Computed values

According to HSE06, Cl on O's site next to F on O's site in α-Al2O3 (R-3c) (charge -1, spin 1/2, about C1 symmetry, nucleus: Cl with 4 Al at 2.20 to 2.43 Å and 1 F at 2.37 Å, part of the defect, 2.43 Å from the atom with the most spin) (remark: this charge is never the stable one) has a quadrupole coupling eQVzz/h of ³⁵Cl of 15.4 MHz, a field-gradient asymmetry η of 0.50, a net spin on the atom (in its Voronoi cell) of 0.023 electrons, a net s spin on the atom (in its PAW sphere) of 0.002 electrons, a net p spin on the atom (in its PAW sphere) of 0.005 electrons and a net d spin on the atom (in its PAW sphere) of 0.006 electrons.
At the transition-state theory with Eckart tunneling on PW6B95-D3(BJ)//ωB97X-D3(BJ) (ωB97X-V for some structures) level, Co(CH2CHCH2)(CO)3 + AlH(CH3)2 → CoH(CO)3 + Al(CH2CHCH2)(CH3)2 (gas-phase ligand exchange) (remark: not checked against measurements) shows a log10 of the rate constant in cm³ molecule⁻¹ s⁻¹ (100 °C, high-pressure limit) of -20.2, a log10 of the rate constant in cm³ molecule⁻¹ s⁻¹ (200 °C, high-pressure limit) of -19.0, a log10 of the rate constant in cm³ molecule⁻¹ s⁻¹ (300 °C, high-pressure limit) of -18.2 and a log10 of the rate constant in cm³ molecule⁻¹ s⁻¹ (400 °C, high-pressure limit) of -17.6.
At the r2SCAN+rVV10 level, the band of the symmetric N-H stretch of weakly hydrogen-bonded NH2 bonded to Hf and Si (one mode per cell) at the reacting site before the step N-H* + N-HfCl3* → (N)2HfCl2* + HCl (earlier: HfCl4 binds at N-H and loses Cl as HCl) on β-Si3N4(0001) with 6.0 NH2 and 6.0 NH per nm² (1.5 nm² cell) shows a mean length of the stretching bonds of 1.014 Å, a Cartesian force constant between the bond's two atoms (along the bond) of 40.5 eV/Å² and a hydrogen-bond length from H to Cl or N of 2.35 Å.
At the RPBE//r2SCAN+rVV10 level, a neutral Te atom on Si's site in clean Si(001)-2×1 with its top two layers of Ge (2.36 nm² surface cell) (remark: r2SCAN+rVV10 missed its lab check; may include the trapping of the dopant's carrier) shows a segregation energy from the ninth atomic layer to the third atomic layer (between the dimer rows) (negative if favourable) of -0.95 eV and a segregation energy from the ninth atomic layer to the sixth atomic layer (negative if favourable) of -0.16 eV.
According to PBEsol on r2SCAN+rVV10 geometries, a polar tetragonal (P4mm) PbZr0.5Ti0.5O3(001) slab between the (001) faces of two short-circuited gold electrodes (16 cation planes thick, ending in (Zr,Ti)O2 below and PbO above, ordered alloy, fcc Au strained to fit the film, abrupt single-domain model) (remark: not checked against measurements; sensitive to the k-mesh) has a difference between the polarities in the two interfaces' mean electron barrier (polarized up minus down) of -0.08 eV.
According to r2SCAN+rVV10, the reaction O-Zr(NMe2)3* + NH2 → O-Zr(NMe2)2(NMeCH2)* + NH3 (hydrogen abstraction by a radical; following O-H* + Zr(NMe2)4 → O-Zr(NMe2)3* + HNMe2; the grafted Zr is bonded to one O and one OH of the surface) on α-cristobalite SiO2(101) with 4.9 single silanols per nm² (1.63 nm² cell) (remark: not checked against measurements; the starting surface has a lower form) has an adsorption energy before reaction (negative if bound) of -0.12 eV, a reaction energy (from the separated reactants to the separated products) of -1.00 eV, a reaction energy (from the separated reactants to the adsorbed products, before desorption) of -1.14 eV and a desorption energy of the gaseous product of 0.15 eV.
At the DD-PBE0 on HSE06 geometries level, the S_{O}–C_{O} pair in baddeleyite-type hafnium oxide (charge -1, spin 1/2, on the O site with 4 Hf at a mean 2.20 Å and the O site with 3 Hf at a mean 2.08 Å, about C1 symmetry, nucleus: Hf with 5 O at 2.04 to 2.35 Å, 1 C at 2.17 Å and 1 S at 2.54 Å, 2.17 Å from the atom with the most spin) (remark: this charge is never the stable one) shows a net spin on the atom (in its Voronoi cell) of 0.021 electrons.
According to harmonic transition-state theory on RPBE//rev-vdW-DF2, the reaction Ir(acac)(CO)2* + O* → Ir(CH3C(O)CHC(CH2)O)(CO)2* + OH* on Ir(100) (acac: acetylacetonate) (remark: no saddle was found on the path) has a log10 of the forward rate constant in s⁻¹ (200 °C, per site at unit coverages) of 3.7, a log10 of the forward rate constant in s⁻¹ (300 °C, per site at unit coverages) of 5.2, a log10 of the forward rate constant in s⁻¹ (400 °C, per site at unit coverages) of 6.3 and a log10 of the backward rate constant in s⁻¹ (300 °C, per site at unit coverages) of -0.7.
At the DD-r2SCAN level, the Nb_{Zr}–C_{O} pair in monoclinic zirconia (P2_1/c) (lowest formation energy configuration for each q) (remark: the supercell may bias an open shell's anisotropy; not checked against measurements) shows a slope of the formation energy with tensile biaxial strain in the (001) plane (charge -2, Fermi level at the valence band top) of -112 meV/% and a slope of the formation energy with tensile strain under uniaxial stress along [100] (charge -2, Fermi level at the valence band top) of -123 meV/%.
At the r2SCAN+rVV10 on rescaled rev-vdW-DF2 geometries level, outward diffusion of P at the stepped Ru(10-15) surface (1.0 P atoms/nm², from its most stable site 2.15 to 4.3 Å deep to that on the surface) (remark: not checked against measurements; metastable, as a structure with a displaced host atom lies over 1 eV lower; a lower route may have been missed; not the effective barrier, as the route passes a lower minimum that would trap the atom) shows an energy of the saddle point relative to the starting site (without zero-point energy) of 0.02 eV.
At the r2SCAN+rVV10 level, the reaction B-O + CH3OH → B-OCH3 + H-O of one molecule with one B-O bond in borophosphosilicate glass (Si28B6P4O75, B:P:Si = 3:2:14) (at a single typical bond 1.36 Å long, where the attacked boron has 3 B–O bonds and the leaving oxygen has 1 O–B and 1 O–Si bonds 139° apart) (remark: this method missed its lab check on reaction energies; the glass is a bond-switching model) shows a reaction energy (from the free gas and the empty glass, negative if favourable) of -0.15 eV.
At the r2SCAN+rVV10//rev-vdW-DF2 level, *CHCHCHCHCHCHO + *O → *CHCHCCHCHCHO + *OH on Rh(100) (remark: the same calculation in rev-vdW-DF2 missed its lab check) shows an activation barrier from the separately adsorbed reactants of 1.61 eV.
According to ωB97M-V/SMD//B3LYP-D4 with 12 explicit outer waters, the addition of neutral NH2OH to [MoO(OH)3(H2O)] yielding [MoO(NH2OH)(OH)3(H2O)] in aqueous medium (ligand, in any protonation state: hydroxylamine) (remark: not checked against measurements, and ωB97M-V/SMD's mean absolute error on binding constants is 2.5 log units) has a log10 of the equilibrium constant at 25 °C of 4.2 and a standard Gibbs energy of reaction at 25 °C of -24.1 kJ/mol.
According to a collision-limit estimate on PBE0-D3(BJ), the gas-phase reaction Hf(OMe)3(SMe) → Hf(OMe)3 + SMe (remark: not checked against measurements) has a log10 of an upper bound on the high-pressure rate constant in s⁻¹ (200 °C) of -20.8, a log10 of an upper bound on the high-pressure rate constant in s⁻¹ (300 °C) of -13.8 and a log10 of an upper bound on the high-pressure rate constant in s⁻¹ (400 °C) of -8.9.
At the HSE06 level, the Mg_{Si}–Ga_{Si} pair in 4H-silicon carbide (polytype: 4H, defect charge: 0, total spin: 3/2, sites: hexagonal Si and quasi-cubic Si, approx. defect point group: Cs) (remark: such values missed their lab check; not corrected for spin contamination; values under 150 MHz may be the supercell's) shows a zero-field splitting D (spin-spin part only) of -268 MHz and a size of the zero-field splitting E (spin-spin part only) of 1 MHz.
According to r2SCAN with semicore states, a Ga atom (bonded to 5 O at 1.82 to 2.01 Å) in a-In–Ga–Zn–O with cation ratio In:Ga:Zn = 1:2:1 (defect-free quenched configuration #8) (remark: such values missed their lab check; a learned potential made the glass) has a quadrupole coupling C_Q of ⁷¹Ga of -20.5 MHz.
At the r2SCAN+rVV10 level, a C atom (in C4H10AlO; bonded to 3 H and Al) of the adsorbed product of the step N-H* + AlMe2(OiPr) → N-AlMe(OiPr)* + CH4 on (111) face of TiN with NH filling all positions of the missing next nitrogen layer (areal coverage of 1.08 per square nanometer) (remark: an idealized termination; the product may have lower forms) shows a shortest bond length C-H of 1.09 Å, a longest bond length C-H of 1.10 Å, a bond length C-Al of 1.99 Å and a height above the adsorbate-free surface's top heavy atom of 2.8 Å.
At the r²SCAN level, an O atom (bonded to 2 In and 1 Ga; 2.73 Å from the defect) at an O vacancy (charge 0; the missing O was bonded to 2 In and 1 Ga; nearest metals In at 1.3 Å, In at 1.8 Å, Ga at 2.9 Å, Zn at 3.3 Å and Zn at 3.5 Å) in a-In–Ga–Zn–O with cation ratio In:Ga:Zn = 1:3:2 (remark: not checked against measurements; a learned potential made the glass; with the core hole its sign may differ) shows an initial-state O 1s binding-energy shift (relative to its element's mean in the defect-free film) of -0.17 eV and an initial-state O 1s binding-energy shift (relative to the same atom without the defect) of 0.41 eV.
According to HSE06 on r2SCAN geometries, a Ga atom (bonded to 4 O; 2.33 Å from the defect) at an O vacancy holding two H (charge +2; as one H on metal and a hydroxyl; the missing O was bonded to 1 In and 2 Ga; nearest metals Ga at 1.9 Å, In at 1.9 Å, Ga at 3.1 Å, Ga at 3.2 Å and Ga at 3.6 Å) in amorphous In-Ga-Zn oxide (In:Ga:Zn = 2:3:1) (remark: such values missed their lab check; a learned potential made the glass; includes a lasting rearrangement of the glass) has a quadrupole coupling C_Q of ⁷¹Ga of 18.8 MHz.
At the PBEsol on HSE06 geometries level, the P_{N}–Mn_{Ga} pair in wurtzite gallium nitride (P6_3mc) (charge 0, spin 2, about C3v symmetry, nucleus: Ga with 4 N at 1.93 to 1.98 Å, 2.86 Å from the atom with the most spin, mean of 3 alike) (remark: the isotropic part lacks core polarization) shows an isotropic ⁶⁹Ga hyperfine coupling a of 9.14 MHz and an axial ⁶⁹Ga hyperfine coupling b (A∥ = a + 2b) of 0.72 MHz.
According to r²SCAN, a free-standing 0.43 nm diameter [100] nanowire of TaN (Fm-3m) (6 atoms per repeat, as Ta3N3, 300 K, current along the wire) (remark: not checked against measurements) has a ballistic conductance (Fermi level shifted by -0.2 eV) of 2.96 G₀, a ballistic conductance (Fermi level shifted by -0.1 eV) of 2.92 G₀, a ballistic conductance (Fermi level shifted by +0.1 eV) of 2.00 G₀ and a ballistic conductance (Fermi level shifted by +0.2 eV) of 2.00 G₀.
According to ωB97M-V//ωB97X-D3(BJ), Pt(CH3)2(cod)(g) + SiH2I2(g) → Pt(CH3)(cod)I(g) + SiH2ICH3(g) (cod: 1,5-cyclooctadiene) (remark: not checked against measurements; part of the path wasn't followed, so the barrier may be higher) has a transition-state enthalpy at 298 K (relative to the separated reactants, singlet path, step 2 of 2) of 68.8 kJ/mol.
At the r2SCAN+rVV10//rev-vdW-DF2 level, the reaction SiClN(C(CH3)(NCH3))(CH3)* → SiN(C(CH3)(NCH3))(CH3)* + Cl* on Sc/Si-terminated ScSi(010) (axes c < a < b) (remark: the same calculation in rev-vdW-DF2 missed its lab check; no saddle was found on the path) shows an energy of the proposed path's top above the adsorbed reactant of 0.00 eV.
According to PBEsol ΔSCF on r2SCAN+rVV10 geometries, a Cl atom (bonded to Ta; one of 5 alike) of intact adsorbed TaCl5 on (2×1)-reconstructed Si(100) surface with one Si–NH2 and one Si–H per dimer, all Si–NH2 on the same side of the row (areal coverage of 0.85 per square nanometer) (remark: its lab check passed, but had no case like this; less sure, as electrons probably drifted into a level that the hole pulls down) has a core-level Cl 2p3/2 binding energy (from the vacuum level of the adsorbate-free surface, calibrated to one measured line) of 203.37 eV.
At the RPBE-D3//r2SCAN+rVV10 level, BCl3 adsorbed on diamond(111), with one H on each top C atom (coverage 1.14 per nm², intact) (remark: not checked against measurements) shows an adsorption energy (negative if bound) of -0.29 eV.
According to optB86b-vdW on r2SCAN geometries, vacancy-mediated migration of K in platinum dialuminide (Fm-3m) (substitutional on the Al site, paired with V_Al) (remark: not checked against measurements; the host rearranges differently round the pair and the lone vacancy) has a solute-vacancy binding energy (positive if they attract) of 1.33 eV.
At the PBE0-D3(BJ) on r2SCAN+rVV10 geometries level, the reaction Ge-S + HCl → Ge-Cl + H-S of one molecule with one Ge-S bond in GeS2 glass (lowest identified by screening such bonds) (remark: the same calculation in r2SCAN+rVV10 missed its lab check on reaction energies; a learned potential made the glass; includes a settling of the glass itself) shows a reaction energy (from the free gas and the empty glass, negative if favourable) of -1.35 eV.
At the G0W0 from r2SCAN + r2SCAN relaxation energies level, Bi_{S} in sphalerite (zinc sulfide) (remark: spin-orbit coupling matters here, and is left out; the host's gap may be too narrow; not converged with the cell's size; not checked against measurements) shows a transition level above valence band (0/-1) of 2.06 eV.
According to r²SCAN, P on Si's site near the interface of SiO2 on Si(001) (model 3) (0.3 Å into the Si from interface 1) (remark: one site in one model; one charge is only metastable; the same calculation in HSE06 missed its lab check) has a transition level above valence band of Si (0/-1) of 0.97 eV.
According to HSE06-D3(BJ) on r2SCAN+rVV10 geometries, one H atom on free-standing graphene with a six-atom hole (one ring) whose 6 rim atoms each carry one H (at the maximum of the minimum-energy path through the sheet) (remark: changing places with one of the sheet's atoms may be far easier; changing places with one of the sheet's atoms is probably far easier) has a net spin moment of 1 μB.
At the r²SCAN level, an O atom (bonded to 1 In and 2 Ga; 2.78 Å from the defect) at an O vacancy holding two H (charge 0; as two H on metals; the missing O was bonded to 2 In and 2 Ga; nearest metals Ga at 1.6 Å, Ga at 1.9 Å, In at 2.9 Å, In at 3.4 Å and In at 3.5 Å) in a-In–Ga–Zn–O with cation ratio In:Ga:Zn = 3:2:1 (remark: not checked against measurements; a learned potential made the glass; includes a lasting rearrangement of the glass; with the core hole its sign may differ) shows an initial-state O 1s binding-energy shift (relative to its element's mean in the defect-free film) of 0.08 eV and an initial-state O 1s binding-energy shift (relative to the same atom without the defect) of -0.06 eV.
At the r²SCAN level, N on O's site next to N on O's site in cubic Y2O3 (Ia-3) (charge +1, C2 symmetry, local vibrational mode: the only one, mainly a stretch of N-N) shows a share of the mode's kinetic energy (on one of the defect's two N) of 0.50, a share of the mode's kinetic energy (on the other of the defect's two N) of 0.50 and an angle of the motion from a ⟨110⟩ direction (for one of the defect's two N) of 8 degrees.